Formula; Case; Theory; Remark; Adsorption energy for molecular (undissociated) adsorption, negative if favourable [eV]
amorphous SiO2 with a methylated surface, used as a model of SiOCH, having 2.8 Si-CH3 and 1.4 OH per square nanometer; bis(acetylacetonato)dicarbonylruthenium adsorbed, 1.45 nm² cell; ωB97M-V//r2SCAN+rVV10; "not checked against measurements; one patch of a glass that a learned potential made; the slab may have a lower form"; -1.18